Computed values

HSE06 ΔSCF on r2SCAN geometries gives the Sn_In–Be_In complex in zinc-blende indium(III) phosphide (charge 0, atom: Sn with 4 P at 2.53 to 2.55 Å, part of the defect) (remark: such values missed their lab check, which had only other elements; one k-point can split like atoms by about 0.3 eV) a core-level Sn 3d binding-energy shift (relative to Sn on In's site at charge +1) of -0.29 eV.
r2SCAN-D4//rev-vdW-DF2 predicts that solid Ti(C10H24N2P)2(NMe2)2 (C10H24N2P has SMILES CN(C)P(=[N-])(C(C)(C)C)C(C)(C)C) (molecular crystal, SG P21/c, 4 f.u./primitive cell) (remark: the same calculation in rev-vdW-DF2 missed its lab check on differences between like compounds) has a static sublimation energy (no vibrations) of 130.7 kJ/mol, a sublimation enthalpy at 298 K (estimated as the static energy minus 2RT) of 125.7 kJ/mol and a D4 dispersion part of the static sublimation energy of 99.5 kJ/mol.
r²SCAN gives an O atom (bonded to 2 Ga and 1 Zn; 2.68 Å from the defect) at an O vacancy (charge 0; the missing O was bonded to 2 Ga and 1 Zn; nearest metals Ga at 1.5 Å, Ga at 1.7 Å, Ga at 3.5 Å, Ga at 3.6 Å and Zn at 3.6 Å) in a-GaZnO (Ga:Zn = 1:1) (remark: not checked against measurements; a learned potential made the glass; includes a lasting rearrangement of the glass; with the core hole its sign may differ) an initial-state O 1s binding-energy shift (relative to its element's mean in the defect-free film) of 0.05 eV and an initial-state O 1s binding-energy shift (relative to the same atom without the defect) of -0.04 eV.
harmonic transition-state theory on r2SCAN+rVV10//rev-vdW-DF2 predicts that the reaction HCHO* → HCO* + H* on Mo(110) precovered with 2.3 (EtCp) per nm² (1.75 nm² cell) (remark: the same calculation in rev-vdW-DF2 missed its lab check on clean surfaces' barriers) has a log10 of the forward rate constant in s⁻¹ (200 °C) of 6.6, a log10 of the forward rate constant in s⁻¹ (300 °C) of 7.8, a log10 of the forward rate constant in s⁻¹ (400 °C) of 8.6 and a log10 of the backward rate constant in s⁻¹ (300 °C, per site at unit coverages) of 3.8.
HSE gives the V_Ge–Al_Ge complex in diamond-cubic germanium (No. 227) (minimum-energy configuration at every charge state) a relaxation volume (charge -2, Fermi level at the valence band top) of -27.1 Å³, a relaxation volume (charge -2, Fermi level at the conduction band bottom) of -43.3 Å³, a slope of the formation energy with tensile biaxial strain in the (001) plane (charge -2, Fermi level at the valence band top, minimum over orientations) of 135 meV/%, a slope of the formation energy with tensile biaxial strain in the (001) plane (charge -2, Fermi level at the valence band top, maximum over orientations) of 171 meV/%, a slope of the formation energy with tensile strain under uniaxial stress along [110] (charge -2, Fermi level at the valence band top, minimum over orientations) of -18 meV/% and a slope of the formation energy with tensile strain under uniaxial stress along [110] (charge -2, Fermi level at the valence band top, maximum over orientations) of 150 meV/%.
rev-vdW-DF2 predicts that ScBr3 on the Al-precovered (16.4 atoms nm⁻²), Al/Sc-terminated Al3Sc(111) surface (cell cross-section 1.16 nm^2) (remark: the surface itself rearranges) has a shortest bond from adsorbate Sc to surface Al of 2.88 Å, a shortest bond from adsorbate Br to surface Al of 2.48 Å and a longest Sc-Br bond length within the adsorbate of 2.71 Å.
r2SCAN+rVV10 predicts that the reaction H2S(g) → SH* + H* (dissociative adsorption; SH goes to the Ga atom and H to the Sb atom) at two bonded surface atoms (bare Ga and bare Sb) on clean GaSb(110) (1.58 nm² cell) (remark: this method missed its lab check on barriers) has an activation barrier (from the adsorbed state) of 1.05 eV, a transition-state energy (relative to the separated reactants) of 0.28 eV and a reverse barrier of 1.05 eV.
GGA-PBEsol predicts that a foreign W atom on the (111) crystal face of Ir (iridium) (No. 225) (W adsorbed at a terrace fcc site, one atom every 8.1 Å along the step direction, unreconstructed stepped (332) surface with 12.5 Å wide terraces separated by close-packed, {111}-microfaceted B steps) (remark: not checked against measurements; on a coarse k-mesh) has an energy above its best site as an adatom on the terrace of 0.19 eV.
r2SCAN with semicore states gives a Ga atom (bonded to 5 O at 1.85 to 2.21 Å) in amorphous Ga-Zn oxide (Ga:Zn = 1:5) (defect-free, quenched sample 6) (remark: such values missed their lab check; a learned potential made the glass) a quadrupole coupling C_Q of ⁷¹Ga of 15.6 MHz.
RPBE on r2SCAN+rVV10 geometries predicts that a short-circuited Pt(111)/wurtzite Al0.67Sc0.33N(0001)/Pt(111) capacitor (8 cation planes thick, ordered alloy with zigzag chains of the rarer cation, fcc Pt strained to fit the film, abrupt single-domain model, with 1 N removed and 1 O added for each outermost cation at its top interface, polarized toward the top interface) (remark: not checked against measurements; a band edge is near the Fermi level in r2SCAN+rVV10, so carriers may spill into the film) has a shift of the top interface's electron barrier from the stoichiometric interface's of -2.12 eV.
r2SCAN molecular dynamics predicts that one impact of a neutral 25 eV Xe atom on fluorinated monoclinic HfO2(-111), with 18.3 F per nm² (incident along the normal, aimed at a point 0.1 Å from the highest Hf atom, on a line that passes 0.54 Å from F 1.8 Å above the top and 0.10 Å from Hf at the top, slab at 0 K, depths below the host's highest atom, negative above it) (remark: the total energy wasn't well conserved; one trajectory, not a mean) has a kinetic energy of the projectile (at 77.2 fs) of 2.51 eV, a kinetic energy of the projectile (at 104.1 fs) of 0.49 eV, a kinetic energy of the projectile (at 144.9 fs) of 0.67 eV, a kinetic energy of the projectile (at 186.9 fs) of 1.12 eV, a kinetic energy of the projectile (at 228 fs) of 1.27 eV and a kinetic energy of the projectile (at 270 fs) of 1.34 eV.
detailed balance with unit sticking on RPBE//rev-vdW-DF2 gives SiBr3Cl on a ScSi(010) surface terminated by both Sc and Si atoms (indexed with c < a < b) (remark: the same calculation in rev-vdW-DF2 missed its lab check on binding energies) a log10 of the desorption rate constant in s⁻¹ (200 °C) of -4.5, a log10 of the desorption rate constant in s⁻¹ (300 °C) of -1.0 and a log10 of the desorption rate constant in s⁻¹ (400 °C) of 1.5.
r2SCAN+rVV10 predicts that the reaction SiCl4 → SiCl3* + Cl* (dissociative adsorption) on bare Pt(111) surface (periodic surface cell, 1.07 nm²) (remark: this method missed its lab check on barriers; its electronic state is in doubt) has an activation barrier (from the adsorbed state) of 0.02 eV, a transition-state energy (relative to the separated reactants) of -0.64 eV, a reverse barrier of 1.05 eV and an overall barrier (largest rise from any state to a later one) of 0.02 eV.
r2SCAN+rVV10 gives SiMe3(NMe2) adsorbed on GaAs(100)-(2×2), ending in As-S pairs (molecularly adsorbed at 0.78 per nm²) a net Bader charge on the adsorbate of 0.03 e and a vacuum level shift on adsorption of -0.54 eV.
rev-vdW-DF2 gives SiHCl3 adsorbed on Si-terminated C54-TiSi2(111) precovered with 3.7 N(CH3)2 per nm² (1.36 nm² cell) a net Bader charge on the adsorbate of -0.02 e, a work function change on adsorption of 0.22 eV and a highest harmonic wavenumber of the adsorbate of 2212 cm-1.
r2SCAN+rVV10 gives the etch step (*NH)(*O)SiF2 + HF(g) + HF(g) → (*NH)SiF3 + *OH + HF(g) (HF breaking the Si-O back bond, with a second HF as the proton's relay; once the site has reacted with 1 HF) on amorphous Si2N2O surface with 1.7 NH2/nm², 3.4 OH/nm² and 3.4 NH/nm² (at the Si coordinated before reaction to two F (1.58, 1.60 Å), one O (1.62 Å) and one N (1.68 Å), the 1.62 Å bond breaking, 1.18 nm² cell) (remark: not checked against measurements; one patch of a glass that a learned potential made; one site of one small amorphous model; the surface is metastable, as it has a lower form) a reaction energy (from the separated reactants to the separated products, at the best site found) of -0.74 eV.
RPBE//rev-vdW-DF2 gives Al(acac)Cl adsorbed on Al/Ru-terminated RuAl(110) (acac: acetylacetonate) (remark: the same calculation in rev-vdW-DF2 missed its lab check) a formation energy (against Al(s), CH4(g), H2O(g), HCl(g) and H2(g)) of 3.28 eV.
r2SCAN+rVV10 predicts that the etch step (*O)SiF3 + HF(g) + NH3(g) → *OH + NH3(g) + SiF4(g) (HF breaking the last Si-O back bond, with NH3 as the proton's relay; once the site has reacted with 2 HF) on amorphous SiO2 with 1.4 free OH per nm² (at the Si that starts bonded to F at 1.56, F at 1.57, F at 1.58 and O at 1.59 Å, whose 1.59 Å bond breaks, 1.45 nm² cell) (remark: one patch of a glass that a learned potential made; one site of one small amorphous model; the saddle covers only a later part of the step; the surface is metastable, as it has a lower form) has a Si-F distance at the transition state (a bond that the reaction forms) of 1.57 Å, a N-H distance at the transition state (a bond that the reaction forms) of 1.02 Å, a O-H distance at the transition state (a bond that the reaction forms) of 1.26 Å, a F-H distance at the transition state (a bond that the reaction breaks) of 3.16 Å, a N-H distance at the transition state (a bond that the reaction breaks) of 1.22 Å and a Si-O distance at the transition state (a bond that the reaction breaks) of 2.61 Å.
RPBE on rescaled r2SCAN geometries gives VSi2 (vanadium disilicide) (No. 180) (remark: not checked against measurements) a bulk ballistic conductance per area at 300 K (along [11-2-3]) of 0.448 ×10¹⁵ S/m².
HSE06-D3(BJ)//r2SCAN+rVV10 gives a neutral Mg atom on In's site in InP(110) clean surface (periodic surface cell, 1.47 nm²) (remark: r2SCAN+rVV10 missed its lab check; its electronic state is in doubt) a segregation energy from the sixth atomic layer to the top atomic layer (negative if favourable) of -0.37 eV, a segregation energy from the sixth atomic layer to the second atomic layer (negative if favourable) of 0.00 eV, a segregation energy from the sixth atomic layer to the third atomic layer (negative if favourable) of -0.04 eV and a segregation energy from the sixth atomic layer to the fourth atomic layer (negative if favourable) of -0.02 eV.
r2SCAN molecular dynamics gives the Si knock-on in Si3N4 (trisilicon tetranitride) (β-Si3N4 structure, 4-fold coordinated by N, 182-atom supercell at 0 K, PKA direction [-0.54 0.06 0.49 -1], 34° from the nearest bond direction, impact parameter 0.3 Å with the Si atom 3.0 Å ahead, single trajectory at a PKA energy of 97.2 eV) a kinetic energy of the struck atom (at 412.7 fs) of 0.11 eV.
rev-vdW-DF2 gives Si3H8 adsorbate on RuSi(110) in the CsCl structure, terminated by both Ru and Si, carrying 14.4 preadsorbed Si per nm² (cell cross-section 0.97 nm^2) (remark: this method missed its lab check on clean surfaces; an adsorbate has partly split; it may split as it lands; the clean surface was searched harder than the layer; it binds differently on the clean surface) a change in adsorption energy from the clean surface (positive if weaker) of 3.33 eV.
ωB97M-V/SMD//B3LYP-D4 with 12 explicit outer waters predicts that aqueous [Fe(C3H2O4)2(H2O)2]⁻ + C3H2O4²⁻ ⇌ [Fe(C3H2O4)3]³⁻ + 2 H2O (ligand, in any protonation state: malonate) (remark: this method missed its lab check; the method's mean absolute error on like measurements is 2.5 log units) has a log10 of the binding constant at 25 °C of 0.6 and a standard Gibbs energy of reaction at 25 °C of -3.4 kJ/mol.
r2SCAN+rVV10 predicts that the band of the bend of CH bonded to two C and Ru (mixed with the C-C stretch of CH bonded to two C and Ru; the highest in wavenumber of 7 such; 2 modes per cell) at the reacting site after the step RuCp2 → Ru(C5H5)* + C5H5* on pristine Ru(0001) (supercell cross-section 1.0 nm²) (remark: the product may have lower forms) has a share of the named motion in the band of 62 %.